When wolframite-type nickel molybdate is calculated with r2SCAN+U+rVV10, the formation energy is -1.7 eV/atom. Experiment gives NiMoO4 (C2/m) a formation enthalpy of -251.3 kcal/mol (298 K).
We ran r2SCANh on Ag32PoS8O32Te7 (space group R3, no. 146) and found that its formation energy is -0.8 eV/atom.
We ran r²SCAN on CsGa4O4H3F8 (space group P1, no. 1) and found that its formation energy is -2.4 eV/atom.
When Pd6IrCo2 (space group P-3m1, no. 164) is calculated with r²SCAN, the formation energy is 0.0 eV/atom.
When In2Ca2As2Te (space group P6_3/mmc, no. 194) is calculated with r2SCAN+rVV10, the formation energy is -1.1 eV/atom.
We ran r2SCAN+D4 on Ge2Si5H2 (space group Cmcm, no. 63) and found that its formation energy is 0.0 eV/atom.
We ran HSEsol on Sn2CdF9 (space group P-1, no. 2) and found that its formation energy is -2.5 eV/atom.
We ran r²SCAN on cadmium metagermanate perovskite and found that its formation energy is -1.6 eV/atom.
When Ti2Pb2Cs2O7 (space group P-3m1, no. 164) is calculated with r²SCAN, the formation energy is -2.4 eV/atom.
When TlAsO2 (space group Pbcm, no. 57) is calculated with r2SCAN+rVV10, the formation energy is -1.2 eV/atom.
When Nb2Co12P7 (space group P-6) is calculated with r²SCAN, the formation energy is -0.6 eV/atom.
We ran r²SCAN on HfRaO3 (space group Pm-3m, no. 221) and found that its formation energy is -3.6 eV/atom.
We ran r²SCAN on Zr9Sn3C8 (space group R-3m) and found that its formation energy is -0.8 eV/atom.
When Cd3Zn7Al4Se15 (space group Cm) is calculated with r²SCAN, the formation energy is -0.8 eV/atom.
We ran HSE on AlLaBa2O5 (space group Pbcm, no. 57) and found that its formation energy is -3.1 eV/atom.
We ran r2SCAN+rVV10 on Bi3Ti3LaKSb2 (space group C2/m, no. 12) and found that its formation energy is -0.7 eV/atom.